Compound  Space group  Case  Theory  Cleaving energy [J/m²]
MoSeTe  Pnma  sheet, 3 layers  PET-OMat-S+D3(BJ) (machine-learned potential)  0.56
ZrSeTe  P3m1  2D slab, 1-layer-thick film  PBE+D3(BJ)  0.49